DFT results

Compound	Symmetry	System	Method	Remark	Work function Φ [eV]
tetragonal LaC2	I4/mmm	(110) surface, 5.6 Å film	DFT (LDA)	-	2.57
Sn4S5Te3	-	two-dimensional structure	DFT-PBE	doubtful: the k-mesh, or the interpolation on it, may be too coarse	5.09